DFT results

Within r²SCAN+rVV10 with HSE06 band edges, N on S's site in MgHg2S3 [Imm2] (site 2b at 0 0.5 0.27) (remark: further charges may be stable) is found to have a unpaired electrons (charge +3) of 2, a unpaired electrons (charge +2) of 1 and a unpaired electrons (charge -1) of 0.00. A (10-1)-oriented surface of Mn2O4B [P21/c] (Mn2O3B-terminated, with O beneath) was studied in r²SCAN+U, where its surface energy equals 0.85 J/m².